Compound & Case & Functional & Remark & Result \\
\hline
gaseous In(SiMe3)Cl2 & name: dichloro(trimethylsilyl)indium & binary-encounter-Bethe (BEB) theory on Hartree-Fock orbitals with an ωB97M-V threshold & not checked against measurements & maximum total EI cross section 21.3 Å²; position of the maximum in the electron ionisation cross-section 72 eV \\
gaseous SiCp & name: (cyclopentadienyl)silicon & binary-encounter-Bethe (BEB) theory on Hartree-Fock orbitals with an ωB97M-V threshold & not checked against measurements & maximum total EI cross section 15.1 Å²; position of the maximum in the electron ionisation cross-section 64 eV \\
gaseous ReBr2 & name: rhenium dibromide & binary-encounter-Bethe (BEB) theory on Hartree-Fock orbitals with an ωB97M-V threshold & not checked against measurements; Hartree-Fock's electronic state may differ from DFT's & maximum total EI cross section 12.9 Å²; position of the maximum in the electron ionisation cross-section 62 eV \\
gaseous GaCp & name: (cyclopentadienyl)gallium & binary-encounter-Bethe (BEB) theory on Hartree-Fock orbitals with an ωB97M-V threshold & not checked against measurements & maximum total EI cross section 14.1 Å²; position of the maximum in the electron ionisation cross-section 70 eV \\
gaseous SiF(OH)2 & name: fluorodihydroxosilicon & binary-encounter-Bethe (BEB) theory on Hartree-Fock orbitals with an ωB97M-V threshold & not checked against measurements & maximum total EI cross section 6.77 Å²; position of the maximum in the electron ionisation cross-section 96 eV \\
gaseous SnClBr & name: bromochlorotin & binary-encounter-Bethe (BEB) theory on Hartree-Fock orbitals with an ωB97M-V threshold & not checked against measurements & maximum total EI cross section 11.2 Å²; position of the maximum in the electron ionisation cross-section 60 eV \\
gaseous Ru(dmbd)(CO)3 & name: tricarbonyl(2,3-dimethylbutadiene)ruthenium & binary-encounter-Bethe (BEB) theory on Hartree-Fock orbitals with an ωB97M-V threshold & not checked against measurements; Hartree-Fock's electronic state may differ from DFT's & maximum total EI cross section 26.4 Å²; position of the maximum in the electron ionisation cross-section 83 eV \\
gaseous SiF3(NHtBu) & name: (tert-butylamino)trifluorosilane & binary-encounter-Bethe (BEB) theory on Hartree-Fock orbitals with an ωB97M-V threshold & not checked against measurements & maximum total EI cross section 16.5 Å²; position of the maximum in the electron ionisation cross-section 90 eV \\
gaseous SiF4(NHMe2) & name: (dimethylamine)tetrafluorosilicon & binary-encounter-Bethe (BEB) theory on Hartree-Fock orbitals with an ωB97M-V threshold & not checked against measurements & maximum total EI cross section 12.7 Å²; position of the maximum in the electron ionisation cross-section 102 eV \\
gaseous SiH2I & name: iodosilyl radical & binary-encounter-Bethe (BEB) theory on Hartree-Fock orbitals with an ωB97M-V threshold & not checked against measurements & maximum total EI cross section 9.59 Å²; position of the maximum in the electron ionisation cross-section 54 eV \\
gaseous AlF2Br & name: bromodifluoroaluminium & binary-encounter-Bethe (BEB) theory on Hartree-Fock orbitals with an ωB97M-V threshold & not checked against measurements & maximum total EI cross section 7.48 Å²; position of the maximum in the electron ionisation cross-section 82 eV \\
gaseous HfCl4(PH3) & name: tetrachloro(phosphine)hafnium & binary-encounter-Bethe (BEB) theory on Hartree-Fock orbitals with an ωB97M-V threshold & not checked against measurements; Hartree-Fock's electronic state may differ from DFT's & maximum total EI cross section 19.8 Å²; position of the maximum in the electron ionisation cross-section 70 eV \\
gaseous Cu(OAc)2 & name: bis(acetato)copper & binary-encounter-Bethe (BEB) theory on Hartree-Fock orbitals with an ωB97M-V threshold & not checked against measurements; its ionization threshold is unsure; Hartree-Fock's electronic state may differ from DFT's & maximum total EI cross section 15.4 Å²; position of the maximum in the electron ionisation cross-section 98 eV \\
gaseous ScH(OMe)2 & name: hydridodimethoxoscandium & binary-encounter-Bethe (BEB) theory on Hartree-Fock orbitals with an ωB97M-V threshold & not checked against measurements; Hartree-Fock's electronic state may differ from DFT's & maximum total EI cross section 12.5 Å²; position of the maximum in the electron ionisation cross-section 80 eV \\
gaseous SrMe & name: methylstrontium & binary-encounter-Bethe (BEB) theory on Hartree-Fock orbitals with an ωB97M-V threshold & not checked against measurements & maximum total EI cross section 9.85 Å²; position of the maximum in the electron ionisation cross-section 40 eV \\
gaseous NbF2Cl3 & name: trichlorodifluoroniobium & binary-encounter-Bethe (BEB) theory on Hartree-Fock orbitals with an ωB97M-V threshold & not checked against measurements; Hartree-Fock's electronic state may differ from DFT's & maximum total EI cross section 13.3 Å²; position of the maximum in the electron ionisation cross-section 86 eV \\
gaseous Zr(allyl)Cl3 & name: (allyl)trichlorozirconium & binary-encounter-Bethe (BEB) theory on Hartree-Fock orbitals with an ωB97M-V threshold & not checked against measurements; Hartree-Fock's electronic state may differ from DFT's & maximum total EI cross section 19.6 Å²; position of the maximum in the electron ionisation cross-section 73 eV \\
gaseous IF2 & name: iodine difluoride & binary-encounter-Bethe (BEB) theory on Hartree-Fock orbitals with an ωB97M-V threshold & not checked against measurements & maximum total EI cross section 5.85 Å²; position of the maximum in the electron ionisation cross-section 94 eV \\
gaseous SiH2(PH3) & name: dihydrido(phosphine)silicon & binary-encounter-Bethe (BEB) theory on Hartree-Fock orbitals with an ωB97M-V threshold & not checked against measurements & maximum total EI cross section 9.66 Å²; position of the maximum in the electron ionisation cross-section 55 eV \\
gaseous Hf(NMe2)(OMe) & name: (dimethylamido)(methoxo)hafnium & binary-encounter-Bethe (BEB) theory on Hartree-Fock orbitals with an ωB97M-V threshold & not checked against measurements; Hartree-Fock's electronic state may differ from DFT's & maximum total EI cross section 17.3 Å²; position of the maximum in the electron ionisation cross-section 70 eV \\
gaseous OsOF2 & name: difluorooxoosmium & binary-encounter-Bethe (BEB) theory on Hartree-Fock orbitals with an ωB97M-V threshold & not checked against measurements; Hartree-Fock's electronic state may differ from DFT's & maximum total EI cross section 7.46 Å²; position of the maximum in the electron ionisation cross-section 104 eV \\
gaseous Al(acac)3 & name: tris(acetylacetonato)aluminium & binary-encounter-Bethe (BEB) theory on Hartree-Fock orbitals with an ωB97M-V threshold & not checked against measurements & maximum total EI cross section 44.4 Å²; position of the maximum in the electron ionisation cross-section 82 eV \\
gaseous Si(CH2tBu)F3 & name: trifluoro(neopentyl)silane & binary-encounter-Bethe (BEB) theory on Hartree-Fock orbitals with an ωB97M-V threshold & not checked against measurements & maximum total EI cross section 17.0 Å²; position of the maximum in the electron ionisation cross-section 88 eV \\
gaseous Ga(OSiH3) & name: (siloxo)gallium & binary-encounter-Bethe (BEB) theory on Hartree-Fock orbitals with an ωB97M-V threshold & not checked against measurements & maximum total EI cross section 8.29 Å²; position of the maximum in the electron ionisation cross-section 74 eV \\
gaseous IrCl(NH2) & name: amidochloroiridium & binary-encounter-Bethe (BEB) theory on Hartree-Fock orbitals with an ωB97M-V threshold & not checked against measurements; Hartree-Fock's electronic state may differ from DFT's; a ground state's spin is unsure & maximum total EI cross section 11.5 Å²; position of the maximum in the electron ionisation cross-section 74 eV \\
gaseous Ru(chd)(CO) & name: carbonyl(1,3-cyclohexadiene)ruthenium & binary-encounter-Bethe (BEB) theory on Hartree-Fock orbitals with an ωB97M-V threshold & not checked against measurements; Hartree-Fock's electronic state may differ from DFT's & maximum total EI cross section 22.7 Å²; position of the maximum in the electron ionisation cross-section 76 eV \\
gaseous W(CO)2(NO) & name: dicarbonyl(nitrosyl)tungsten & binary-encounter-Bethe (BEB) theory on Hartree-Fock orbitals with an ωB97M-V threshold & not checked against measurements; Hartree-Fock's electronic state may differ from DFT's & maximum total EI cross section 13.3 Å²; position of the maximum in the electron ionisation cross-section 85 eV \\
gaseous CH2=CF & name: 1-fluorovinyl radical & binary-encounter-Bethe (BEB) theory on Hartree-Fock orbitals with an ωB97M-V threshold & its ionization threshold is unsure & maximum total EI cross section 4.97 Å² \\
gaseous Hf(OH) & name: hydroxohafnium & binary-encounter-Bethe (BEB) theory on Hartree-Fock orbitals with an ωB97M-V threshold & not checked against measurements; its ionization threshold is unsure; Hartree-Fock's electronic state may differ from DFT's & maximum total EI cross section 8.00 Å²; position of the maximum in the electron ionisation cross-section 54 eV \\
gaseous MnF3 & name: manganese trifluoride & binary-encounter-Bethe (BEB) theory on Hartree-Fock orbitals with an ωB97M-V threshold & not checked against measurements; its ionization threshold is unsure; Hartree-Fock's electronic state may differ from DFT's & maximum total EI cross section 5.59 Å²; position of the maximum in the electron ionisation cross-section 128 eV \\
gaseous SiBr(OMe)2 & name: bromodimethoxosilicon & binary-encounter-Bethe (BEB) theory on Hartree-Fock orbitals with an ωB97M-V threshold & not checked against measurements & maximum total EI cross section 14.7 Å²; position of the maximum in the electron ionisation cross-section 76 eV \\
gaseous MnCl(CO)5 & name: pentacarbonylchloromanganese & binary-encounter-Bethe (BEB) theory on Hartree-Fock orbitals with an ωB97M-V threshold & not checked against measurements; its ionization threshold is unsure; Hartree-Fock's electronic state may differ from DFT's & maximum total EI cross section 18.7 Å²; position of the maximum in the electron ionisation cross-section 95 eV \\